Simulation summary

| formula | method | difference between the direct and fundamental band gaps (HSE06+SOC) [eV] | HSE06 energy gap without minus with spin-orbit interaction [eV] |
|---|---|---|---|
| 2H-WTe2 | HSE06 with spin-orbit coupling | 0.04 | 0.27 |